Calculated properties

compound, symmetry, system, method, remark, E_vac − E_VBM (semilocal DFT) [eV], semi-local DFT electron affinity (EA) [eV]
triclinic TlBi4V5W4O32 (001), "P1, No. 1", -, r2SCAN+rVV10, from the mean of two unlike faces, 9.21, 7.95
trigonal Ag3InF6 (10-10), "P-31c, No. 163", -, r2SCAN+rVV10, a learned potential puts a cut that couldn't be used 0.19 J/m² lower, 6.65, 5.50
orthorhombic BaAlGeN3 (110), "Pmc21, No. 26", -, r²SCAN, -, 2.60, -0.06
orthorhombic Cs3Pb4CuF12 (112), "Immm, No. 71", -, r²SCAN, a learned potential puts a cut that couldn't be used 0.11 J/m² lower, 4.36, 1.56
orthorhombic BaSiN2 (010), "Cmce, No. 64", -, r2SCAN+rVV10, -, 1.72, -1.68
monoclinic CrTi4O11 (100), "P21/m, No. 11", -, r2SCAN+rVV10, -, 8.36, 7.14
Rb2HfSI4, P4/mmm, "(110) surface, against: water", r2SCAN+rVV10, from the mean of two faces 0.8 eV apart; about 1.2 eV less on a face of like energy; a learned potential puts a cut that couldn't be used 0.06 J/m² lower, 6.15, 3.82
tetragonal RbPb2IBr4 (102), "I4/mcm, No. 140", against: water, r2SCAN+rVV10, about 0.8 eV more on a face of like energy, 6.28, 3.52
orthorhombic Ba2MgTe3 (001), "Pnma, No. 62", -, r2SCAN+rVV10, from the mean of two faces 0.8 eV apart, 4.84, 2.97
Ba2CdO3, Imm2, (010) surface, r2SCAN+rVV10, -, 2.88, 1.41
monoclinic Cs7AsTe2 (001), "P21/m, No. 11", -, r2SCAN+rVV10, -, 1.32, 0.72
hexagonal BaP2N4 (10-12), "P6322, No. 182", -, r2SCAN+rVV10, about 0.3 eV less on a face of like energy; a learned potential puts a cut that couldn't be used 0.35 J/m² lower, 5.10, 1.90
orthorhombic Rb2LiAlAs2 (010), "Ibam, No. 72", -, r2SCAN+D3, -, 1.63, -0.33
monoclinic HgZn(SH)SCl (001), "P21/m, No. 11", -, r2SCAN+D3, -, 7.06, 5.13
PdGa15O17F15, P2, (102) surface, r2SCAN+rVV10, from the mean of two faces 0.7 eV apart, 7.54, 6.58
trigonal La2SiF2 (0001), "P-3m1, No. 164", atoms: as cut, r2SCAN+rVV10, -, 2.99, 2.71
triclinic Sr2ScTaSi2O10 (110), "P-1, No. 2", against: GaN, r²SCAN, -, 6.86, 2.48
Mg2CdTe3, Cmc21, (010) surface, r2SCAN+rVV10, -, 5.98, 3.67
triclinic Cs7CaTe5F23 (010), "P-1, No. 2", -, r2SCAN+rVV10, from the mean of two faces 1.4 eV apart; the crystal distorts in a learned potential, 4.08, 2.10
rhombohedral (H3O)HgF3 (11-20), "R3c, No. 161", -, r2SCAN+rVV10, -, 8.16, 5.76
rhombohedral CaIn(OH)S2 (0001), "R-3m, No. 166", -, r2SCAN+rVV10, -, 7.28, 4.98
monoclinic Na2(NH3)2Te (001), "C2/m, No. 12", -, r2SCAN+rVV10, -, 3.35, 1.04
CsTa(PO4)2, P-3, "(0001) surface, atoms: as cut", r2SCAN+rVV10, -, 5.01, 0.78
hexagonal AcO(NO3), "P-62c, No. 190", (10-12) slab, r²SCAN, -, 5.38, 3.78